DFT results

Mn2RhPt (I4/mmm) by r²SCAN => energy required to release solid manganese 0.84 eV per Mn atom